Computed values

an isolated pair of neutral Tc and Rh atoms, lowest electronic state found, the interaction energy over the bare nuclei's repulsion; scalar-relativistic r2SCAN (remark: not checked against measurements; r2SCAN's free Tc atom has a configuration that isn't the lowest in CCSD(T)); screening function φ(1 Å): 0.00667; screening function φ(1.1 Å): 0.00439; screening function φ(1.2 Å): 0.00284; screening function φ(1.3 Å): 0.00179; screening function φ(1.4 Å): 0.00107; screening function φ(1.5 Å): 0.000598
clean TiN(100), reaction Ru(dmbd)(CO)3 → Ru(CO)3* + dmbd* (Ru(dmbd)(CO)3 = tricarbonyl(2,3-dimethylbutadiene)ruthenium) at a full inhibitor layer of aniline (bound by aniline → C6H6N* + ½ H2; 4.5 per nm²), supercell area 1.78 nm², p_gas = 10 Pa; transition-state theory on optB88-vdW//r2SCAN+rVV10 (remark: not checked against measurements; from a constrained structure, not a true saddle; its electronic state is in doubt; the final products' energy is unknown; the inhibitors move aside, over an unknown barrier; with estimated vibrations); log10 of the net rate per site in s⁻¹ at 150 °C, ignoring competing reactions: -68.4; log10 of the net rate per site in s⁻¹ at 250 °C, ignoring competing reactions: -56.0; log10 of the net rate per site in s⁻¹ at 350 °C, ignoring competing reactions: -47.5
GeAsSe in Pnna, sodium interstitial defect (Na(i)), under the most favourable growth conditions for the dopant, Δμ_Na = -1.97 eV relative to the elemental phase; r2SCAN+rVV10 with HSE06 band edges (remark: a lower state may be missing; not checked against measurements); defect formation energy ΔHD,q (q = +1, EF = EV): -0.39 eV; formation energy with the Fermi level at midgap: 0.75 eV
amorphous oxide with a metal composition of In:Ga:Zn = 5:1:6, Zn atom (bonded to 3 O; to 5 O without the defect; 3.32 Å from the defect) at interstitial H (charge -1; as a hydroxyl; nearest metals Zn at 2.3 Å, Zn at 2.3 Å, Zn at 2.5 Å, In at 2.6 Å and Ga at 2.7 Å); r²SCAN (remark: not checked against measurements; a learned potential made the glass; it may ionize in a larger cell; metals trap two of the electrons, and in HSE06 such forms are almost never as stable as charge +1; includes a lasting rearrangement of the glass; without the cell's charged background, about 0.2 eV higher per unit of positive charge; with the core hole its sign may differ); initial-state contribution to the Zn 1s binding energy shift from the average over Zn atoms in the defect-free film: 0.70 eV; change in the atom's initial-state Zn 1s binding energy on introducing the defect: 0.48 eV
cyclo[CH2CH2CH2CH2CH2CH2] adsorbed on Rh(211); RPBE//rev-vdW-DF2 (remark: the same calculation in rev-vdW-DF2 missed its lab check); energy of adsorption (negative = exothermic): 0.36 eV; formation energy ΔEf with respect to gaseous CH4 and H2: 5.07 eV
splitting of a free AlF(OH) molecule into neutral Al(OH) and F fragments; PBE0-D3(BJ)//ωB97X-D3(BJ) (remark: not checked against measurements); bond dissociation energy at 0 K: 4.60 eV
adsorbed H2S on a bare monoclinic HfO2 (001) surface, undissociated, 0.95 molecules/nm²; r2SCAN+rVV10 (remark: the surface is metastable, as it has a lower form; at best metastable, as a reacted form is lower in r2SCAN+rVV10); d_min(S_ads-Hf_surf): 2.75 angstrom; shortest H···O hydrogen-bond distance (adsorbate S-H donor): 1.89 angstrom; maximum adsorption-induced S–H bond length change: 0.034 angstrom
bare Ru(0001) surface, reaction Ru(chd)(CO)3 → Ru(chd)(CO)2* + CO* (Ru(chd)(CO)3 = tricarbonyl(1,3-cyclohexadiene)ruthenium) at a full inhibitor layer of aniline (bound by aniline → C6H6N* + ½ H2; 1.9 per nm²), less one molecule per cell,, slab cell with a surface area of 1.57 nm²; r2SCAN+rVV10; transition-state Ru-C distance of the reacting pairs, shorter of the two: 1.91 angstrom; longer active Ru-C distance in the transition state: 2.65 angstrom
α-quartz SiO2(0001) with a geminal silanol density of 9.7 × 10^14 OH/cm², etch step (*O)2Si(OH)2 + HF(g) + NH3(g) → (*O)2SiF(OH) + H2O(g) + NH3(g) (HF replacing OH, with NH3 as the proton's relay), A = 1.44 nm² per surface cell; r2SCAN+rVV10; Si-F distance of the newly formed bond in the product: 1.59 angstrom
hydroxylated α-Al2O3(0001) surface with 15.3 bridging OH groups per nm², band of the O-H stretch of OH bonded to two Al (the higher in wavenumber of 2 such; 3 modes per cell) at the reacting site after the step O-H* + O-HfCl3* → (O)2HfCl2* + HCl (earlier: HfCl4 binds at O-H and loses Cl as HCl), A_cell = 1.4 nm²; PBEsol (remark: such values missed their lab check in r2SCAN+rVV10; the product may have lower forms); ω_harm (intensity-weighted mean): 3738 1/cm
gas-phase reaction HfCl3(OMe) → HfHCl3 + HCHO; transition-state theory on ωB97M-V//PBE0-D3(BJ) (remark: not checked against measurements; the saddle lies below the separated products); log10 k_uni (s⁻¹) in the high-pressure limit at 200 °C: -14.0; log10 k_uni (s⁻¹) in the high-pressure limit at 300 °C: -9.1; log10 k_uni (s⁻¹) in the high-pressure limit at 400 °C: -5.7
Ir_4/h-BN monolayer, most favorable stacked or standing-up configuration; r2SCAN+rVV10; shortest Ir-Ir distance in the cluster: 2.30 angstrom; shortest interatomic distance to N in the surface: 2.22 angstrom; net atomic charge summed over the cluster, Bader method: 0.02 e; Hirshfeld-partitioned net spin moment on the supported cluster: 2.1 μ_B; cluster adhesion energy referenced to the unrelaxed gas-phase cluster in its supported shape (positive means bound): 1.73 eV
AlN(10-10) passivated with one NH2 group on every outermost Al and one H atom on every outermost N, band of the Mo-O stretch of O bonded to Mo (mixed with the bend of NH bonded to Al and Mo; the higher in wavenumber of 2 such; one mode per cell) at the reacting site after the step N-H* + MoO2Cl2 → N-MoO2Cl* + HCl, A_cell = 0.9 nm²; PBEsol (remark: not checked against measurements; the product may have lower forms; rough, from few k-points); in-plane infrared intensity Ix + Iy per cell: 71 km/mol
AlMe3 adsorbed on GaN(10-10), with one NH2 on each top Ga and one H on each top N, undissociated, 1.01 molecules/nm²; rev-vdW-DF2//r2SCAN+rVV10 (remark: not checked against measurements); adsorption energy referenced to ½ (AlMe3)2: -0.88 eV
hybrid organosilica glass (SiCOH) with CH2 substituted for one in four bridging oxygens (simulation cell Si32C16O48H32), reaction Si-C + NH3 → Si-NH2 + H-C of one molecule with one Si-C bond, 1.86 Å bond selected for a low-energy activated complex, first shell of 2 O and 2 C for the attacked Si, 2 H and 2 Si for the leaving C, Si–C–neighbor angles 105°, 106°, 126°; transition-state theory on r2SCAN+rVV10 (remark: not checked against measurements; the glass is a bond-switching model; no tunnelling or back reaction); log10(A/s⁻¹) at 900 °C (ZPE term included in A): 9.8
amorphous InGaZnO4 (a-InGaZnO4), O atom (bonded to 1 In, 1 Ga and 2 Zn; 3.35 Å from the defect) at an O vacancy (charge +2; the missing O was bonded to 1 Ga and 2 Zn; nearest metals Zn at 2.2 Å, Ga at 2.5 Å, Zn at 2.8 Å, Ga at 3.1 Å and Ga at 3.5 Å); r²SCAN (remark: not checked against measurements; a learned potential made the glass; without the cell's charged background, about 0.2 eV higher per unit of positive charge; with the core hole its sign may differ); initial-state contribution to the O 1s binding energy shift from the average over O atoms in the defect-free film: -0.14 eV; change in the atom's initial-state O 1s binding energy on introducing the defect: 0.08 eV
reaction between Al(CH3)2Cl and Ni(tmeda)Cl2 giving Al(CH3)2Cl2 and Ni(tmeda)Cl on the Al/Ni-terminated (110) facet of NiAl (all species adsorbed), tmeda: tetramethylethylenediamine; harmonic transition-state theory on r2SCAN+rVV10//rev-vdW-DF2 (remark: the same calculation in rev-vdW-DF2 missed its lab check on barriers; the path may rise further; only an estimate, as no saddle converged; further bonds break past the saddle); log10 of the forward rate coefficient in s⁻¹ per surface site at 200 °C, for unit coverages of the reactants: 6.0; log10 of the forward rate coefficient in s⁻¹ per surface site at 300 °C, for unit coverages of the reactants: 6.9; log10 of the forward rate coefficient in s⁻¹ per surface site at 400 °C, for unit coverages of the reactants: 7.5; log10 of the reverse rate constant in s⁻¹ at 300 °C, per site at unit coverages: 2.8
Ni5Al3 in Cmmm, vacancy on the aluminum sublattice (V(Al)), axes labelled so that a is shorter than b; r²SCAN (remark: this method missed its lab check on diffusion in compounds); effective energy of formation of the defect at 300 °C, stoichiometric crystal: 1.53 eV
amorphous In-Zn mixed oxide with a molar In-to-Zn ratio of 1:1, Zn atom (neighbours O at 1.95, 1.97, 1.98 and 2.03 Å; H at 1.74 Å; nearest metal Zn at 2.92 Å; 1.74 Å from the defect) at interstitial H (charge 0; as H on metal; nearest metals Zn at 1.7 Å, Zn at 1.8 Å, In at 3.0 Å, In at 3.1 Å and Zn at 3.2 Å); r²SCAN (remark: a learned potential made the glass; the structure isn't a minimum in HSE06; this form is never the stable one in HSE06); Ns↑ − Ns↓ in the atom's PAW sphere: -0.013 electrons; α minus β p-electron population in the atom's PAW sphere: -0.010 electrons; atomic d spin population ρd within the PAW radius: 0.087 electrons
bare W(110) surface, reaction [C6H5N]H* + HfCp2Cl2 → [C6H5N]Hf(C5H5)2Cl* + HCl (HfCp2Cl2 = dichlorobis(cyclopentadienyl)hafnium) at a full inhibitor layer of aniline (bound by aniline → C6H6N* + ½ H2; 2.0 per nm²), slab cell with a surface area of 1.48 nm²; rev-vdW-DF2//r2SCAN+rVV10 (remark: not checked against measurements; from a constrained structure, not a true saddle); energy of the transition state with respect to the separated reactants: 0.19 eV; transition-state energy relative to the adsorbed state: 1.08 eV
B1 MgO, carbon substituting for oxygen (C(O)), charge +3, spin 1/2, about Cs symmetry, nucleus: O with 6 Mg at 1.99 to 2.15 Å, 3.94 Å from the atom with the most spin, mean of 2 alike; r2SCAN on HSE06 geometries (remark: this charge is never the stable one); CQ(¹⁷O): -0.43 MHz; N↑ − N↓ in the atom's Voronoi cell: 0.002 electrons
Ti2N in P42/mnm, W on Ti's site; r²SCAN (remark: not checked against measurements); defect formation energy of dissolved W, chemical potentials fixed by bulk W and bulk Ti: 1.62 eV
the reactant complex of the gas-phase oxidative addition Ru(chd)(CO)2 + HI → RuH(chd)I(CO)2, singlet; chd: 1,3-cyclohexadiene; PW6B95-D3(BJ)//ωB97X-D3(BJ) (remark: not checked against measurements); H − H(separated reactants) at 298 K: -59.7 kJ mol⁻¹
elementary step CH3CH2CH2* → CH3CH2CH* + H* at the Al/Sc-terminated (111) surface of Al3Sc; harmonic transition-state theory on rev-vdW-DF2 (remark: this method missed its lab check on barriers); log10(k1/s⁻¹), forward step, T = 200 °C: 4.6; log10(k1/s⁻¹), forward step, T = 300 °C: 6.0; log10(k1/s⁻¹), forward step, T = 400 °C: 7.1; log10 of the reverse rate constant in s⁻¹ at 300 °C, per site at unit coverages: 2.2
bare Cu(111), reaction Mo(NtBu)2(NMe2)2 → C12H29MoN4* + H* (by C-H scission; Mo(NtBu)2(NMe2)2 = bis(tert-butylimido)bis(dimethylamido)molybdenum), 1.48 nm² cell; optB88-vdW//r2SCAN+rVV10 (remark: not checked against measurements); energy of the adsorbed products relative to the separated reactants, with surface annealing: -0.75 eV
PdSi in Pnma, 0.2 at.% excess Pd; RPBE + dilute-defect thermodynamics (remark: the same calculation in r2SCAN missed its lab check on diffusion in compounds; a lower path may exist); total effective barrier to diffusion via V_Pd in the a direction at 300 °C, formation and migration included: 3.53 eV; effective activation energy for diffusion along a via the Pd antisite-vacancy pair at 300 °C (formation + migration): 1.28 eV; effective activation energy for diffusion along a via the Si antisite-vacancy pair at 300 °C (formation + migration): 6.00 eV; effective diffusion activation energy parallel to a at 300 °C, divacancy mechanism, including formation and migration terms: 2.20 eV; effective activation energy for Si interstitial-mediated diffusion along the a axis at 300 °C (formation + migration): 3.86 eV
the reaction CH3CH(CH3)NC(CH2)NCH(CH3)CH3* → CH3CH(CH3)NCCH2* + CH3CH(CH3)N* on Si-terminated CoSi2(111); optB88-vdW//rev-vdW-DF2 (remark: not checked against measurements); ΔrE for separately adsorbed species: -0.02 eV
layer of adsorbed CO on Si-terminated hexagonal MoSi2(10-11), lateral cell area: 1.07 nm²; optB88-vdW//rev-vdW-DF2 (remark: not checked against measurements); integral adsorption energy per adsorbate at 0.9 nm⁻² (negative if bound): -1.34 eV; integral adsorption energy per adsorbate at 3.7 nm⁻² (negative if bound): -1.09 eV; integral adsorption energy per adsorbate at 5.6 nm⁻² (negative if bound): -0.96 eV; integral adsorption energy per adsorbate at 7.5 nm⁻² (negative if bound): -0.85 eV; integral adsorption energy per adsorbate at 9.4 nm⁻² (negative if bound): -0.75 eV
monoclinic ZrO2 in P21/c, Fe on Zr's site, charge +2, spin 3, about C1 symmetry, nucleus: O with 1 Fe at 1.94 Å and 3 Zr at 2.26 to 2.73 Å, 1.94 Å from the atom with the most spin; HSE06; ¹⁷O HFC principal value Aii (lowest in magnitude): -1.47 MHz; intermediate-magnitude principal value of the ¹⁷O hyperfine tensor: -5.69 MHz; largest-magnitude principal value of the ¹⁷O hyperfine tensor: -13.5 MHz; A_iso^core(¹⁷O): 3.42 MHz
an O vacancy in amorphous In-Ga-Zn oxide (In:Ga:Zn = 4:2:3), 23 sampled sites that can trap electrons, Fermi level at the conduction band minimum; HISS (remark: a learned potential made the glass; not checked against measurements); proportion of sites with a stable charge of 0: 57 %; proportion of sites with a stable charge of +2: 43 %
AlO adsorbed on Mo(110); rev-vdW-DF2 (remark: this method missed its lab check); formation energy referenced to solid Al and gas-phase H2O and H2: -2.08 eV
gaseous Cu(PF3), name: (trifluorophosphine)copper; CCSD(T)//ωB97X-D3(BJ) (remark: not checked against measurements); ionisation energy (vertical): 6.55 eV; first adiabatic ionization energy: 6.38 eV; vertical EA: 0.62 eV; adiabatic EA: 1.41 eV; first VDE of the corresponding monoanion: 1.85 eV